Calculated properties

- Pb5MgSe3S3 in #123: r2SCAN meta-GGA (remark: doubtful) relative permittivity εr (electronic contribution, averaged over directions) 13.47, orientationally averaged refractive index in the long-wavelength limit 3.670
- ordered Hg0.5Mg0.5S in #160: DFT (PBEsol) (remark: doubtful) relative permittivity εr (electronic contribution, averaged over directions) 6.987, orientationally averaged refractive index in the long-wavelength limit 2.643
- Li2BaSnO4 in I-42m: HLE16 relative permittivity εr (electronic contribution, averaged over directions) 3.097, orientationally averaged refractive index in the long-wavelength limit 1.760, refractive index difference ne − no 0.028
- Ba2TlSbO6 in R-3: DFT (PBEsol) (remark: doubtful) relative permittivity εr (electronic contribution, averaged over directions) 6.135, orientationally averaged refractive index in the long-wavelength limit 2.477
- HgMg2S2Se in #156: DFT (PBEsol) (remark: doubtful) relative permittivity εr (electronic contribution, averaged over directions) 6.732, orientationally averaged refractive index in the long-wavelength limit 2.595
- ordered Mg0.25Cd0.25Zn0.5O in #6, biaxial ε∥ = +2%, (010) plane: DFT (PBEsol) (remark: doubtful: the k-mesh, or the interpolation on it, may be too coarse) relative permittivity εr (electronic contribution, averaged over directions) 5.349
- C6H6AlIO2 in #2: r2SCAN meta-GGA relative permittivity εr (electronic contribution, averaged over directions) 3.058, orientationally averaged refractive index in the long-wavelength limit 1.749
- CdHfN2 in P3m1: DFT (PBEsol) (remark: doubtful) relative permittivity εr (electronic contribution, averaged over directions) 9.175, orientationally averaged refractive index in the long-wavelength limit 3.029
- RbLiZnTe2 in #119: EV93 relative permittivity εr (electronic contribution, averaged over directions) 5.608, orientationally averaged refractive index in the long-wavelength limit 2.368
- ordered Cd0.5Zn0.5S0.75Se0.25 in #156: DFT (PBEsol) (remark: doubtful) relative permittivity εr (electronic contribution, averaged over directions) 6.552, orientationally averaged refractive index in the long-wavelength limit 2.560
- C16H22S8 in P-1: r2SCAN+D3(BJ) (remark: doubtful) relative permittivity εr (electronic contribution, averaged over directions) 3.660, orientationally averaged refractive index in the long-wavelength limit 1.913
- cubic perovskite SrTiO3: DFT (PBEsol) relative permittivity εr (electronic contribution, averaged over directions) 6.308, orientationally averaged refractive index in the long-wavelength limit 2.511, refractive index difference ne − no 0.000; vs observed: electronic permittivity 5.2 (perovskite), refractive index 2.409 (cubic, at 589 nm, synthetic); SrTiO3 (phase not stated): size of the birefringence 0.0024 (single crystal, fully 18O-substituted, approximate low-temperature maximum, under 1.40 kV/cm along [110], rotating analyzer)
- Sr2AuP in #160: N12 (remark: doubtful) relative permittivity εr (electronic contribution, averaged over directions) 9.582, orientationally averaged refractive index in the long-wavelength limit 3.095
- ordered NaIn0.5Ga0.5Se2 in #38: DFT (PBEsol) (remark: doubtful) relative permittivity εr (electronic contribution, averaged over directions) 5.676, orientationally averaged refractive index in the long-wavelength limit 2.382
- GaSeTe in P1: r2SCAN meta-GGA (remark: doubtful) relative permittivity εr (electronic contribution, averaged over directions) 11.58, orientationally averaged refractive index in the long-wavelength limit 3.403
- MgCuAlTe3 in #8: DFT (PBEsol) (remark: doubtful) relative permittivity εr (electronic contribution, averaged over directions) 8.449, orientationally averaged refractive index in the long-wavelength limit 2.907
- CuBiO2 in #11: DFT (PBEsol) (remark: doubtful) relative permittivity εr (electronic contribution, averaged over directions) 7.421, orientationally averaged refractive index in the long-wavelength limit 2.724
- Al6AsSb5 in Pmm2: DFT (PBEsol) (remark: doubtful) relative permittivity εr (electronic contribution, averaged over directions) 11.89, orientationally averaged refractive index in the long-wavelength limit 3.449
- LiAcFeH6 in #156: DFT (PBEsol) (remark: doubtful) relative permittivity εr (electronic contribution, averaged over directions) 7.618, orientationally averaged refractive index in the long-wavelength limit 2.760
- BeCd3TeS3 in #38: DFT (PBEsol) (remark: doubtful) relative permittivity εr (electronic contribution, averaged over directions) 6.833, orientationally averaged refractive index in the long-wavelength limit 2.614
- Zn2SeO in #115: PBEsol+U+D4 (remark: doubtful) relative permittivity εr (electronic contribution, averaged over directions) 7.062, orientationally averaged refractive index in the long-wavelength limit 2.657
- ordered Mg0.4Cd0.6S0.2Se0.8 in #44: DFT (PBEsol) (remark: doubtful) relative permittivity εr (electronic contribution, averaged over directions) 6.046, orientationally averaged refractive index in the long-wavelength limit 2.459
- ordered CaGe2Se1.5S1.5 in #10: DFT (PBEsol) (remark: doubtful) relative permittivity εr (electronic contribution, averaged over directions) 14.66, orientationally averaged refractive index in the long-wavelength limit 3.829
- Ag3BrI2 in #44: DFT (PBEsol) (remark: doubtful) relative permittivity εr (electronic contribution, averaged over directions) 5.415, orientationally averaged refractive index in the long-wavelength limit 2.327
- SrTiPb2O6 in #216: EV93 relative permittivity εr (electronic contribution, averaged over directions) 6.233, orientationally averaged refractive index in the long-wavelength limit 2.497, refractive index difference ne − no 0.000
- rhombohedral BaTiO3 in #160: PBEsol+U relative permittivity εr (electronic contribution, averaged over directions) 5.552, orientationally averaged refractive index in the long-wavelength limit 2.356, refractive index difference ne − no -0.103; vs observed: BaTiO3 (P4mm): electronic permittivity 5.8 (square of refractive index), refractive index 2.4 (average), size of the birefringence 0.064 (single crystal, at 600 nm)
- ordered In0.875Al0.125P in #38: DFT (PBEsol) (remark: doubtful) relative permittivity εr (electronic contribution, averaged over directions) 10.82, orientationally averaged refractive index in the long-wavelength limit 3.290
- C6H4F4Br2Bi2 in P-1: r2SCAN+D3(BJ)-ATM (remark: doubtful) relative permittivity εr (electronic contribution, averaged over directions) 3.679, orientationally averaged refractive index in the long-wavelength limit 1.918
- Be2CuInTe4 in I-42m: DFT (PBEsol) (remark: doubtful) relative permittivity εr (electronic contribution, averaged over directions) 9.955, orientationally averaged refractive index in the long-wavelength limit 3.155
- RbMgBiCl6 in #149: AK13 relative permittivity εr (electronic contribution, averaged over directions) 2.476, absorption edge at α = 10 μm⁻¹ 4.896 eV, R(589 nm) 6.817 %, index of refraction at 589 nm 1.707, extinction coefficient at 589 nm 0.000, index of refraction at 193 nm 1.596
- YCuSe2 in #12: DFT (PBEsol) (remark: doubtful) relative permittivity εr (electronic contribution, averaged over directions) 10.15, orientationally averaged refractive index in the long-wavelength limit 3.186
- InSiP in R3m: DFT (PBEsol) (remark: doubtful) relative permittivity εr (electronic contribution, averaged over directions) 12.05, orientationally averaged refractive index in the long-wavelength limit 3.472